LAK on r2SCAN geometries predicts that an In atom (neighbours O at 2.11, 2.16, 2.18, 2.20, 2.24 and 2.28 Å; nearest metal Ga at 2.95 Å; 4.35 Å from the defect) at an O vacancy (charge +1; the missing O was bonded to 3 Ga; nearest metals Ga at 1.8 Å, Ga at 2.3 Å, Ga at 2.7 Å, Ga at 2.9 Å and Ga at 3.0 Å) in amorphous ternary oxide containing indium and gallium in a mole ratio of 1 to 2 (remark: not checked against measurements; a learned potential made the glass; it may ionize in a larger cell; the isotropic part lacks core polarization; this form is never the stable one in HSE06) has an isotropic ¹¹⁵In hyperfine coupling of 71.8 MHz, a principal ¹¹⁵In hyperfine value (smallest in size) of 71.4 MHz, a principal ¹¹⁵In hyperfine value (middle in size) of 71.4 MHz and a principal ¹¹⁵In hyperfine value (largest in size) of 72.5 MHz.

r2SCAN+rVV10 gives the reaction O-AlMe(OiPr)* + H → O-AlMe(OCMe2)* + H2 (hydrogen abstraction by a radical; following O-H* + AlMe2(OiPr) → O-AlMe(OiPr)* + CH4; the grafted Al is bonded to one O and one OH of the surface) on α-cristobalite SiO2(101) with 4.9 single silanols per nm² (1.63 nm² cell) (remark: not checked against measurements) an activation barrier (from the adsorbed state) of 0.00 eV, a transition-state energy (relative to the separated reactants) of -0.08 eV, a reverse barrier (from the adsorbed products) of 0.54 eV and an overall barrier (largest rise from any state to a later one, desorption included) of 0.07 eV.